First-principles data

At the CCSD(T)//ωB97X-D3(BJ) level, gaseous TeEt2 (name: diethyltellurium) (remark: not checked against measurements; the ion is at best metastable) shows an EA (adiabatic, anion made up of loosely associated fragments) of -0.26 eV and an E(neutral) − E(anion) at the optimised anion geometry (weakly bound fragments) of 1.85 eV.

According to HSE06 on r2SCAN+rVV10 geometries, tetragonal PbTiO3 with Zr replacing Ti at the 180° domain wall on (100) (film lattice parameters a and b pinned to SrTiO3, defect charge 0, on site (0.5, 0.5, 0.5) of the non-polar prototype cell, one defect in every 145 Å² of wall plane, wall held planar throughout its motion) (remark: not checked against measurements; may not be converged with the cell's length) has a domain-wall step barrier through the defect, easier direction of 0.759 eV, an Eb (wall step through the defect, harder direction) of 0.759 eV, a maximum cumulative energy rise as the domain wall passes the defect, easier direction of 1.038 eV, a largest overall uphill energy for the domain wall to get past the defect, harder of the two directions of 1.040 eV and a DW migration barrier, defect-free, same wall area of 0.934 eV.

According to ωB97M-V//ωB97X-D3(BJ), gaseous AlBr2(CO) (name: dibromo(carbonyl)aluminium) (remark: not checked against measurements) has an IP_ad of 6.86 eV.

At the TASK on r2SCAN geometries level, In-doped 4H-SiC (P6₃mc, 1.0×10²¹ cm⁻³, 2.08% of Si sites substituted) (periodically repeated neutral dopants, h site coordinated by 4 C, r2SCAN lattice constants of the pristine host, site symmetry 3m, no SOC) (remark: not checked against measurements; another form is close in energy, and other methods may prefer it) shows an unfolded spectral weight at the Fermi level of 65 %, a proportion of the band's wavefunction weight on In sites at E = EF of 7.3 % and a contribution of the replaced host atom to the band at the Fermi surface before doping of 0.5 %.